First-principles data

Task: estimate the r2SCAN ΔSCF result for a nearest-neighbor S_O–Ca_Hf pair in monoclinic HfO2 in P2_1/c (charge 0, on the O site with 3 Hf at 2.04 to 2.14 Å, atom: S with 1 O at 1.70 Å, 3 Hf at 2.51 to 2.69 Å and 1 Ca at 2.67 Å, part of the defect) (remark: such values missed their lab check, which had only other elements).
Answer: S 2p BE shift referenced to the sulfur-on-oxygen defect with charge 0 2.55 eV, S 2p BE shift due to initial-state effects, relative to the S-on-O defect at q = 0 2.48 eV and final-state component of the S 2p CLS (vs. S_O with q = 0) 0.07 eV

Q: What does PBEsol ΔSCF on r2SCAN geometries give for a nearest-neighbor O_i–S_C pair in 4H-SiC (4H polytype, charge 0, on the C site with 4 Si at 1.89 Å, atom: S with 4 Si at 2.07 to 2.27 Å and 1 O at 2.29 Å, part of the defect) (remark: such values missed their lab check, which had only other elements)?
A: The S 2p BE shift referenced to the sulfur-on-carbon defect with charge +2 is -1.57 eV.

Task: estimate the PBEsol ΔSCF on r2SCAN geometries result for a nearest-neighbor Zn_Ga–S_O pair in β-Ga2O3 in C2/m (charge +1, on the O site with 3 Ga at 1.84 to 1.94 Å and the Ga site with 6 O at 1.94 to 2.07 Å, atom: S with 1 O at 1.71 Å, 2 Ga at 2.24 to 2.38 Å and 1 Zn at 2.65 Å, part of the defect) (remark: such values missed their lab check, which had only other elements).
Answer: S 2p BE shift referenced to the sulfur-on-oxygen defect with charge 0 2.35 eV

Q: What does r2SCAN ΔSCF give for a nearest-neighbor H_i–Al_Zn pair in zincblende ZnS in F-43m (charge 0, atom: S with 1 Al at 2.32 Å and 3 Zn at 2.34 to 2.37 Å, 2.3 Å from the defect) (remark: such values missed their lab check, which had only other elements)?
A: The S 2p core-level shift relative to the perfect crystal is 0.06 eV, the initial-state S 2p binding-energy shift with respect to the pristine crystal is 0.02 eV and the final-state relaxation contribution to the S 2p BE shift from the perfect-lattice value is 0.04 eV.

Q: What does PBEsol ΔSCF on r2SCAN geometries give for Nb on Mo's site next to a vacancy of S in 2H-MoS2 in P63/mmc (2H polytype, at the measured lattice, charge -1, atom: S with 2 Mo at 2.37 Å and 1 Nb at 2.41 Å, 2.4 Å from the defect) (remark: such values missed their lab check, which had only other elements)?
A: The S 2p core-level shift relative to the perfect crystal is -0.70 eV.